DFT results

HSEsol run on Cs2GeI4 (I4/mmm), (100) surface, 5.8 Å film finished: ionization energy = 5.27 eV
HSE06 run on (100)-oriented monoclinic Rb2CaBr4 surface (C2/m, #12), 12.2 Å thick layer finished: ionization energy = 6.66 eV
PBEsol run on (100)-oriented monoclinic CsAg3Se2 surface (C2/m, #12), 7.6 Å thick layer finished: ionization energy = 3.65 eV
LDA run on (010)-oriented monoclinic Sn2GeSi surface (P2_1/m, #11), d_slab = 8.6 Å, hydrogen termination finished: ionization energy = 4.68 eV
r2SCAN run on ZnGeO3 (Pnma), (001) surface, 10.0 Å film finished: ionization energy = 7.31 eV
HISS run on (110)-oriented tetragonal HfMoO4 surface (I4_1/amd, #141), 5.3 Å thick layer finished: ionization energy = 5.70 eV
LDA run on Pb2HgO2Cl2 (C2/m), sheet, 2 layers finished: ionization energy = 6.02 eV
LDA run on BaPdTe, (110) film, about 11 Å thick (on the ordered crystal's own axes), with Ca for the outermost Ba finished: ionization energy = 4.07 eV
PBEsol+D3 run on (11-20)-oriented rhombohedral InAlSb2 surface (R3m, #160), 11.2 Å thick layer finished: ionization energy = 4.63 eV
r2SCAN run on YBO2Se (Cmc21), (100) surface, 11.2 Å film finished: ionization energy = 5.33 eV
LDA run on (100)-oriented orthorhombic CdHg2SeTe2 surface (Imm2, #44), 4.5 Å thick layer finished: ionization energy = 5.37 eV
EV93 run on (11-20)-oriented rhombohedral LuTlPo2 surface (R-3m, #166), 13.2 Å thick layer finished: ionization energy = 3.85 eV
r2SCAN run on TlOCl, Br substituting for Cl in a sheet, 1 in 8 (remark: doubtful) finished: ionization energy = 7.72 eV
TM run on (100)-oriented rutile magnesium fluoride surface (P4_2/mnm, #136), 13.9 Å thick layer finished: ionization energy = 9.55 eV
HSE06 run on monoclinic SnGeSe2 (P2_1/m, #11), sheet, 2L finished: ionization energy = 4.92 eV
HSE06 run on (010)-oriented monoclinic Cs4PtO4 surface (C2/m, #12), 13.2 Å thick layer finished: ionization energy = 4.06 eV
MS0 run on Ba4CaTe5 (R-3m), (11-20) surface, 9.6 Å film finished: ionization energy = 4.25 eV
GAM run on hexagonal SbSeCl (P6_3mc, #186), sheet, 2L (remark: doubtful) finished: ionization energy = 6.59 eV
PBEsol run on (110)-oriented chalcopyrite CuBSe2 surface, 3.7 Å thick layer finished: ionization energy = 5.65 eV
r2SCAN run on (010)-oriented orthorhombic In3Al2N2P3 surface (Imm2, #44), 7.7 Å thick layer finished: ionization energy = 4.95 eV
LDA run on rhombohedral cadmium bromide (R-3m, #166), sheet, 2L finished: ionization energy = 7.09 eV
PBEsol run on RbCaCl3 (I4/mcm), (100) surface, 7.4 Å film finished: ionization energy = 7.05 eV
sX-LDA run on SnPtO4 (C2/m), sheet, 1 layer finished: ionization energy = 9.24 eV
PBEsol run on BeP2 (P21/c), (001) surface, 6.9 Å film finished: ionization energy = 5.15 eV
r2SCAN run on BaAg2SnS2Se2 (C2), (100) surface, 12.3 Å film finished: ionization energy = 4.99 eV
r2SCAN run on (010)-oriented orthorhombic Na2PtS2 surface (Immm, #71), 13.2 Å thick layer finished: ionization energy = 4.90 eV
LDA run on HgTeCl (P-1), sheet, 3 layers finished: ionization energy = 5.56 eV
HSE12 run on (110)-oriented orthorhombic Cu2HgGeS2Se2 surface (Fmm2, #42), 8.4 Å thick layer finished: ionization energy = 6.06 eV
LDA run on trigonal Zr2TiSe6 (P-31m, #162), sheet, 1-layer finished: ionization energy = 5.59 eV
HISS run on Pb4SnSe2Te3 (Imm2), (010) surface, 9.5 Å film finished: ionization energy = 4.81 eV
HSE06 run on ScInS2, (11-20) film, thickness: approx. 7 Å, indexing: ordered cell, substitution: Se for outermost S finished: ionization energy = 5.06 eV
HSE06+D3 run on trigonal CeH2P2O6 (P-3m1, #164), sheet, 1-layer finished: ionization energy = 7.81 eV